First-principles data

| crystal | system | method | remark | mean Rh-O bond length between added atoms and the substrate [Å] |
|---|---|---|---|---|
| fcc Rh(111) with an ordered adlayer of one O atom per primitive surface cell | primitive surface cell | DFT-r2SCAN | the layer's order was imposed | 1.93 |